DFT results

AgS2TaO7 (Cmcm)
functional: rev-vdW-DF2
E_f: -1.66 eV atom⁻¹

LaCo4B (P6/mmm), no spin
functional: PBEsol
unit-cell parameter a: 5.002 Å
unit cell dimension c: 6.775 Å
mass density: 8.718 g/cm3
avg. NN distance rNN: 2.249 Å
experiment: LaCo4B (CeCo4B type, P6/mmm): a = 5.172 Å (298 K)

Pt7Ge2Si2 (P3m1), on the lattice of Ir7Ge2Si2
functional: PBEsol
density of states N(E) averaged over approximately EF ± 0.4 eV: 0.347 states/eV per atom

Ni2AgPt4 (Imm2)
functional: PET-OMat-S (machine-learned potential)
remark: without LO-TO splitting
maximum zone-center phonon frequency (no LO-TO splitting): 204 cm^-1